DD-PBE0 on HSE06 geometries gives Nb incorporated on the Sn sublattice neighboring a missing Sn atom in rutile tin dioxide (charge -2, spin 1/2, about C1 symmetry, nucleus: Sn with 6 O at 2.04 to 2.08 Å, 3.98 Å from the atom with the most spin) (remark: the isotropic part lacks core polarization) an isotropic ¹¹⁹Sn hyperfine coupling constant A_iso of 20.5 MHz and an anisotropic ¹¹⁹Sn hyperfine coupling constant b (A∥ = a + 2b) of -0.33 MHz.